Calculated properties

1. Ti3InN [Pm-3m], +4.5% uniaxial strain along [001]: DFT-PBEsol lowest optical phonon frequency at Γ (imaginary shown as negative) 164.2 1/cm
2. Na5H4F [C2/m]: DFT-r2SCAN lattice parameter a 11.13 Å, cell length b 3.355 Å, cell parameter along the c axis 8.222 Å, D_calc 1.715 g cm⁻³, average distance from each atom to its closest neighbor 2.352 Å, cell angle beta (conventional cell) 119.6 °
3. CdZn2SeTe2 [P2], +2.4% uniaxial strain along [010]: PET-OMAD-S (machine-learned potential) (remark: without LO-TO splitting) highest optical phonon frequency at Γ 197 1/cm
4. GaGeP [P3m1], +3% shear strain between [0001] and [11-20]: r2SCAN+D3(BJ) strain energy 3.004 meV atom⁻¹, τ 1.538 GPa
5. LiAgSc2Se3Te [P1]: DFT-PBEsol (remark: doubtful) directionally averaged hole effective mass (harmonic mean) 1.839 mₑ
6. RuNiZr₄ [I422]: MACE-MPA-0 (machine-learned potential) lowest optical phonon frequency at Γ (imaginary shown as negative) 90.86 1/cm
7. Sr₂SiAl₇ [P4̄m2]: mBEEF theoretical band gap 0.0 eV
8. Mo₂CrLi₃O₆ [C2/m]: optB86b-vdW (remark: not the ground state; doubtful: it includes the strain energy of another functional's geometry) LiMoO₂–LiCrO₂ mixing energy (R3̄m endmembers as reference) 44.48 meV atom⁻¹